Computed values

Task: estimate the r2SCAN meta-GGA result for an H on metal at an O vacancy holding two H (charge +2) in amorphous indium-gallium oxide (1:2 In:Ga) (remark: such values missed their lab check, which had only other elements; a learned potential made the glass; some sites aren't minima in HSE06; some sites include a lasting rearrangement of the glass).
Answer: mean magnitude of the ²H quadrupolar coupling constant C_Q over 8 sites 0.068 MHz, min. absolute ²H QCC (C_Q, 8 sites) 0.038 MHz, ²H quadrupole coupling e²qQ/h (C_Q), largest magnitude among 8 sites 0.092 MHz, 1σ variation over 8 sites in the unsigned ²H NMR quadrupolar coupling C_Q 0.017 MHz, site-averaged ²H quadrupolar coupling magnitude abs(C_Q) over 3 sites bonded to 1 Ga 0.077 MHz and site-averaged ²H quadrupolar coupling magnitude abs(C_Q) over 3 sites bonded to 2 Ga 0.063 MHz

Task: estimate the r2SCAN with semicore states result for an O atom (bonded to 2 In and 2 Zn at 1.99 to 2.16 Å) (the lower in coupling of 2 such) in amorphous In-Zn oxide (In:Zn = 1:2) (defect-free, quenched sample 3) (remark: such values missed their lab check; a learned potential made the glass).
Answer: ¹⁷O QCC (C_Q) 1.28 MHz

Q: What does HSE06 on r2SCAN geometries give for an In atom (bonded to 6 O; 3.75 Å from the defect) at an O vacancy (charge 0; the missing O was bonded to 1 In, 1 Ga and 1 Zn; nearest metals Zn at 1.6 Å, Ga at 1.6 Å, In at 2.2 Å, Ga at 3.2 Å and Ga at 3.7 Å) in a-In–Ga–Zn–O with cation ratio In:Ga:Zn = 3:2:1 (remark: such values missed their lab check, which had only other elements; a learned potential made the glass)?
A: The ¹¹⁵In nuclear quadrupole coupling constant (C_Q) is 254 MHz.

Q: What does RPBE//r2SCAN+rVV10 give for the reaction Cl(g) + H* → HCl(g) (abstraction by a radical) at a surface Si atom on H-covered 4H-SiC(11-20) (1.07 nm² cell) (remark: not checked against measurements; other bonds change too)?
A: The energy of reaction between isolated reactants and isolated products is -0.79 eV, the reaction energy ΔE, separated reactants → adsorbed products (before desorption) is -0.89 eV and the product desorption energy is 0.10 eV.

Task: estimate the r2SCAN+rVV10//rev-vdW-DF2 result for the reaction Ru(Me-amd)2(CO)2* + H* → Ru(Me-amd)(CO)2* + HMe-amd* on Ru(0001) precovered with 10.1 H per nm² (1.59 nm² cell, HMe-amd: N,N'-dimethylacetamidine, Me-amd: N,N'-dimethylacetamidinate) (remark: the same calculation in rev-vdW-DF2 missed its lab check on clean surfaces' barriers; the search may have missed a lower arrangement of the layer; the clean surface's value is doubtful; the barrier may be too low, as DFT didn't follow the whole path; the clean surface was searched harder than the layer; the clean surface's cell may differ in width).
Answer: change in transition-state energy from the clean surface, with both energies relative to the gas 0.69 eV

Q: What does r2SCAN on r2SCAN+rVV10 geometries give for a surface O atom (bonded to 3 Hf, and to Mo of the adsorbate; 1.1 Å below the adsorbate-free surface's top heavy atom) beside the adsorbed product of the step O-MoCl4* + H2O → O-MoCl3(OH)* + HCl (earlier: MoCl5 binds at O-H and loses Cl as HCl) on hydroxylated monoclinic HfO2 (-111) facet with 2.3 terminal OH and 2.3 μ-OH groups per nm² (0.76 nm⁻² coverage) (remark: the product may have lower forms)?
A: The net Bader charge of the oxygen atom in the ground state is -1.29 e and the atoms-in-molecules (AIM) charge on O with the core vacancy present and its charge counted is -0.82 e.

Q: What does r2SCAN meta-GGA give for a Ga atom (bonded to 4 O; 3.07 Å from the defect) at an O vacancy with one H 2.0 Å away (charge -1; as H on metal; the missing O was bonded to 1 In and 2 Ga; the metals nearest to the vacant site are In at 1.5 Å, Ga at 2.0 Å, Ga at 2.6 Å, Zn at 3.3 Å and Ga at 3.4 Å) in a-In–Ga–Zn–O with cation ratio In:Ga:Zn = 2:3:1 (remark: such values missed their lab check; a learned potential made the glass; it may ionize in a larger cell; metals trap two of the electrons, and in HSE06 such forms are almost never as stable as charge +1)?
A: The ⁷¹Ga quadrupolar coupling constant C_Q is -20.5 MHz and the quadrupolar asymmetry parameter η_Q is 0.89.

Q: What does transition-state theory on ωB97M-V//r2SCAN+rVV10 give for the reaction O-Cu(hfac)* + H2 → O-CuH* + Hhfac (co-reactant's ligand exchange; following O-H* + Cu(hfac)2 → O-Cu(hfac)* + Hhfac; the grafted Cu is bonded to one O of the surface) on α-cristobalite SiO2(101) with 4.9 single silanols per nm² (1.63 nm² cell) (remark: r2SCAN+rVV10 missed its lab check on barriers; the products lie above the transition state)?
A: The log10 of the number of barrier crossings per second per free site from the gas at 1 Torr, 100 °C is -10.9, the log10 of the number of barrier crossings per second per free site from the gas at 1 Torr, 200 °C is -7.8, the log10 of the number of barrier crossings per second per free site from the gas at 1 Torr, 300 °C is -5.8, the log10 of the number of barrier crossings per second per free site from the gas at 1 Torr, 400 °C is -4.3, the log10[k(100 °C)/s⁻¹], starting from the adsorbed state is -6.2 and the log10[k(200 °C)/s⁻¹], starting from the adsorbed state is -2.5.

Q: What does harmonic transition-state theory on optB88-vdW//rev-vdW-DF2 give for the reaction CH3CH(CH3)OH* → CH3CH(CH3)O* + H* on Rh(111) precovered with 1.9 (EtCp) per nm² (1.57 nm² cell) (remark: the same calculation in rev-vdW-DF2 missed its lab check on clean surfaces' barriers; may be too fast, as any rise to the separated fragments isn't counted)?
A: The log10 k_fwd (s⁻¹) at 200 °C is 7.3, the log10 k_fwd (s⁻¹) at 300 °C is 8.2 and the log10 k_fwd (s⁻¹) at 400 °C is 8.8.

Q: What does LAK on r2SCAN geometries give for an O atom (bonded to 2 In and 1 Zn; 3.93 Å from the defect) at interstitial H (charge +1; as a hydroxyl; nearest metals Zn at 2.3 Å, Zn at 2.6 Å, In at 2.7 Å, Ga at 2.7 Å and Zn at 2.7 Å) in a-InGaZnO4 model prepared by cooling at 270 K/ps (remark: such values missed their lab check; a learned potential made the glass)?
A: The ¹⁷O QCC (C_Q) is 2.29 MHz.

Q: What does optB88-vdW//rev-vdW-DF2 give for the reaction AlH(CH3)2* → AlH(CH3)* + CH3* on Al/Ni-terminated NiAl(110) precovered with 2.4 dmap per nm² (1.64 nm² cell, dmap: 1-dimethylamino-2-propoxide) (remark: the same calculation in rev-vdW-DF2 missed its lab check on clean surfaces' barriers; the layer rearranges into a lower form than its reference; the layer has a lower arrangement that the search missed)?
A: The reverse activation barrier from the separately adsorbed products is 0.94 eV.

Task: estimate the DD-r2SCAN result for Te on As's site in zinc-blende GaAs [F-43m] (in its lowest form at each charge).
Answer: principal value of the isotropic elastic dipole tensor, P, for q = +1 and E_F = E_VBM (positive = expansive) 6.4 eV

Q: What does PBE0-D3(BJ) on r2SCAN+rVV10 geometries give for the reaction Si-O + HCl → Si-Cl + H-O of one molecule with one Si-O bond in Hf2Si2O5N2 in non-crystalline form (one representative site: d(Si–O) = 1.62 Å, attacked Si neighbors 4 O, leaving O neighbors 1 Si + 2 Hf, ∠Si–O–X = 125°, 126° from this bond) (remark: a learned potential made the glass; the molecule falls apart with no barrier; the attacked bond doesn't fully break)?
A: The computed Γ-point electronic gap of the cell in the reaction's final state is 5.42 eV.

Task: estimate the r2SCAN meta-GGA result for interstitial H near the interface of amorphous Al2O3 on ZnO(11-20) (1.9 Å into the amorphous Al2O3 from interface 1, bonded to 1 O at charge +1, bonded to 1 Al at charge -1, Fermi level at the VBM of ZnO, against H2 molecules) (remark: one site in one model; not checked against measurements).
Answer: defect formation energy in charge state +1 -2.01 eV, defect formation energy in charge state 0 2.27 eV and defect formation energy in charge state -1 3.10 eV

Task: estimate the r2SCAN meta-GGA result for Sb substituting for Si at the coincidence interface of Si-terminated NiSi2(111) with Ta-terminated WC-type TaN(0001) (substituting for Si 2.6 Å from the interface plane, one solute atom per 0.88 nm², matched at 7:12 surface cells, rotated by 10.9°, TaN strained by -1% and -1%) (remark: not checked against measurements; an idealized interface, with no sites tried inside the TaN).
Answer: segregation energy from substitutional solution in the NiSi2 bulk (negative when the solute is bound) -0.60 eV

Task: estimate the HSE06 on r2SCAN geometries result for an In atom (bonded to 6 O; 3.83 Å from the defect) at an O vacancy (charge +2; the missing O was bonded to 3 In and 2 Zn; nearest metals In at 2.3 Å, Zn at 2.5 Å, In at 2.5 Å, Zn at 2.5 Å and In at 2.6 Å) in a-In–Ga–Zn–O with cation ratio In:Ga:Zn = 4:1:1 (remark: such values missed their lab check, which had only other elements; a learned potential made the glass; includes a lasting rearrangement of the glass; the sign means little, as η is near 1).
Answer: ¹¹⁵In nuclear quadrupole coupling constant (C_Q) 160 MHz

Q: What does r2SCAN+rVV10 give for the F-decorated V_N near the interface of h-BN on 1L MoS2 (1.8 Å into the h-BN from interface 1) (remark: one site in one model; includes a wider rearrangement of the stack; not checked against measurements)?
A: The binding energy (positive if bound) relative to interstitial F 3.2 Å into the h-BN (Fermi level at the VBM of monolayer MoS2) is 4.59 eV and the binding energy (positive if bound) relative to interstitial F 3.2 Å into the h-BN (Fermi level at mid-gap of monolayer MoS2) is 3.17 eV.

Q: What does DD-r2SCAN give for Na on Cu's site next to Zn on Cu's site in Cu2O [Pn-3m] (in its lowest form at each charge) (remark: not checked against measurements)?
A: The lowest principal value of the elastic dipole tensor for q = +1, E_F = E_VBM (positive = expansive) is 6.6 eV, the intermediate principal component of the defect elastic dipole in charge state +1, Fermi energy at the valence-band maximum, positive for a defect that expands the host is 7.7 eV and the largest principal value of the elastic dipole tensor in charge state +1 with the Fermi level at the VBM (positive for lattice expansion) is 9.1 eV.

Q: What does RPBE//rev-vdW-DF2 give for the reaction Si3H8* → SiH3SiH2SiH2* + H* on Si-terminated CoSi2(111) precovered with 2.7 Me-amd per nm² (1.49 nm² cell, Me-amd: N,N'-dimethylacetamidinate) (remark: the layer has a lower arrangement that the search missed)?
A: The saddle-point energy with respect to the gaseous reactant is 2.12 eV.

Q: What does HSE06-D3//r2SCAN+rVV10 give for Zr(NEtMe)4 adsorbed on Si0.5Ge0.5(100), with OH on each dimer's Si and H on its Ge, on alternate sides of the row (molecularly adsorbed at 0.41 per nm²) (remark: not checked against measurements; one random arrangement of the alloy; at best metastable, as a reacted form is lower in r2SCAN+rVV10)?
A: The adsorbate binding energy E_b (more negative = stronger binding) is -1.11 eV.

Q: What does r2SCAN meta-GGA give for F-43m GaSb containing 5.5×10²⁰ cm⁻³ of Mg_Ga defects (3.12% of Ga sites) (periodic impurities in the neutral charge state, lattice vectors from r2SCAN+rVV10 before doping) (remark: the same calculation in HSE06 missed its lab check)?
A: The change in conductivity effective mass on including SOC (pristine host, rigid-band model, same hole density) is 27 %.

Task: estimate the HSE06 + one-dimensional multiphonon theory result for a technetium-on-aluminum substitution (Tc_Al) in wurtzite aluminium nitride [P6_3mc] (spin magnetic moments of 4 and 5 μB in charge states 0 and -1, respectively, metastable in charge state 0) (remark: such values missed their lab check badly, and real capture can be far faster).
Answer: direct nonradiative multiphonon electron capture cross section at T = 300 K, initial charge state 0 7.2e-19 cm², direct nonradiative multiphonon electron capture cross section at T = 150 K, initial charge state 0 3.4e-19 cm², direct nonradiative multiphonon electron capture cross section at T = 450 K, initial charge state 0 1.9e-18 cm², electron trapping coefficient at 300 K via direct multiphonon emission, trap charge state 0 prior to capture 1.5e-11 cm³/s and apparent activation energy for thermally activated electron capture, from σ_n(T) near 300 K, capture at charge 0 0.05 eV

Q: What does r2SCAN+rVV10 give for one N2 molecule in SnO2 in non-crystalline form (static structure, most stable location in one simulation box, center-to-nearest-atom distance in undisturbed glass: 1.36 Å, shortest contact: N···O 2.38 Å) (remark: a learned potential made the glass; bonds of the glass change; for the intact gas, which may also react with the glass)?
A: The net molecular charge (Bader) is -0.09 e, the molecular bond length d is 1.112 angstrom, the Δr_max of the host atoms is 1.11 angstrom, the deformation energy of the glass is 0.78 eV and the residual E_strain (gas removed) is 0.04 eV.

Task: estimate the r2SCAN meta-GGA result for an O atom (bonded to 2 Ga and 2 Zn; 2.79 Å from the defect) at an O vacancy holding two H (charge 0; as two H on metals; the missing O was bonded to 2 Ga and 1 Zn; nearest metals Ga at 1.8 Å, Ga at 2.1 Å, Zn at 2.1 Å, Ga at 3.5 Å and Zn at 3.7 Å) in amorphous gallium-zinc oxide (1:1 Ga:Zn) (remark: such values missed their lab check; a learned potential made the glass).
Answer: ¹⁷O QCC (C_Q) -4.39 MHz and quadrupolar asymmetry parameter η_Q 0.22

Task: estimate the HSE06 on r2SCAN geometries result for an O atom (bonded to 1 Ga and 2 Zn; 3.22 Å from the defect) at an O vacancy with one H 2.4 Å away (charge -1; as H on metal; the missing O was bonded to 1 Ga and 3 Zn; the metals nearest to the vacant site are Zn at 1.6 Å, Ga at 1.8 Å, Zn at 2.0 Å, Zn at 2.5 Å and Zn at 3.5 Å) in amorphous gallium-zinc oxide (1:2 Ga:Zn) (remark: such values missed their lab check; a learned potential made the glass; metals trap two of the electrons, and in HSE06 such forms are almost never as stable as charge +1).
Answer: ¹⁷O QCC (C_Q) 6.02 MHz

Task: estimate the result of a mean-field microkinetic model on rev-vdW-DF2 (worse than guessing on published processes) for Ti(CH3)Cl3/SiH4/H2 thermal ALD of TiSi2 on Si/Ti-terminated C54-TiSi2(131) (a < b < c axes) (doses: 10 Pa for 2 s then 100 Pa for 10 s then 100 Pa for 10 s, with 5 s purges) (remark: this model missed its lab check; growth from the precursor alone may be false; the model has no sink for the precursor's carbon, so any that stays limits growth; no sign that the precursor is stable; some by-products' volatility is assumed; saturation is unsure, as dense layers rebuild the surface; rests on which adsorbates are assumed to crowd each other; the precursor may go on decomposing, so the real window may end far lower; the film may be impure; by-products leave only because the model's crowding weakens their binding).
Answer: ALD window upper limit (scan range 50–400 °C) 400 °C

Q: What does ωB97M-V/SMD//B3LYP-D4 give for HO2⁻ cleavage of the Si–N bond in SiH(OH)2–NHSiH3 (Si3N4 cluster model) in aqueous solution, without O–O bond scission (with 3 extra explicit water molecules and 1 M etchant, via an associative route) (remark: this method missed its lab check; ωB97M-V's Si-N barriers are far below those from measured etch rates)?
A: The Δ‡G at 25 °C (greatest increase from the reactants or any preceding local minimum) is 36.1 kJ/mol, the log10 of the per-bond transition state theory rate in s⁻¹ at 25 °C in 1 M etchant is 6.5 and the log_10 of the second-order transition-state theory rate constant per bond in M⁻¹ s⁻¹ (25 °C, dilute limit) is 8.3.

Q: What does PBEsol ΔSCF on r2SCAN+rVV10 geometries give for a surface Ta atom (bonded to 5 N, and to Cl and Mo of the adsorbate; 0.4 Å below the adsorbate-free surface's top heavy atom; one of 2 alike) beside intact adsorbed MoCl5 on bare cubic TaN(100), distorted (coverage 0.65 per nm²) (remark: its lab check passed, but had no case like this; the thin slab distorts; the surface is metastable, as it has a lower form; may be in another magnetic state; the slab is probably too thin, so it may be 0.4 eV off)?
A: The Ta 4f7/2 chemical shift referenced to the substrate's own Ta 4f7/2 line is 0.03 eV.

Q: What does r2SCAN meta-GGA give for an ordered substitutional alloy with Sc occupying 1/16 of the W sites in wolfram [Im-3m] (W15Sc cell in Pm-3m, no net charge)?
A: The average lattice constant a (per host unit cell) is 3.175 angstrom.

Task: estimate the HSE06 ΔSCF result for an Al atom (bonded to 3 O at 1.75 to 1.77 Å and 1 N at 1.88 Å; bonded to the added N; 1.8 Å into the amorphous Al2O3 from the interface) at an O vacancy with 2 N in place of 2 O beside it (charge +3; spin moment 1 μB; 0.5 Å into the amorphous Al2O3 from the interface) in a stack of all-amorphous Al2O3-on-InGaZnO4 stack (remark: atoms' shifts narrowly missed their lab check; one small model of the interface; the mean of any spin-split line; includes a wider rearrangement of the stack; an unsure alignment; atoms move off their sites; the frozen core made Al's shifts 12% off in test molecules).
Answer: Al 2p chemical shift relative to the same atom in the absence of the defect 0.62 eV

Q: What does LAK ΔSCF on r2SCAN geometries give for an O atom (neighbours Ga at 1.85 Å (which has 4 O), Ga at 1.95 Å (4 O), Ga at 1.97 Å (4 O); 2.09 Å from the defect) at an O vacancy (charge +2; the missing O was bonded to 2 Ga and 1 Zn; nearest metals Ga at 1.9 Å, Zn at 2.3 Å, Ga at 2.6 Å, Zn at 3.2 Å and Zn at 3.2 Å) in a-In–Ga–Zn–O with cation ratio In:Ga:Zn = 1:2:1 (remark: not checked against measurements; a learned potential made the glass; without the cell's charged background, about 0.2 eV higher per unit of positive charge)?
A: The O 1s BE shift vs. mean O BE of the defect-free film is 1.03 eV.

Task: estimate the HSE06 on r2SCAN geometries result for an O atom (bonded to 3 In; 2.99 Å from the defect) at an O vacancy (charge +2; the missing O was bonded to 2 In and 2 Ga; nearest metals Ga at 2.0 Å, Ga at 2.1 Å, In at 2.4 Å, In at 2.5 Å and Ga at 3.2 Å) in amorphous indium-gallium oxide (1:1 In:Ga) (remark: such values missed their lab check; a learned potential made the glass).
Answer: ¹⁷O QCC (C_Q) 4.56 MHz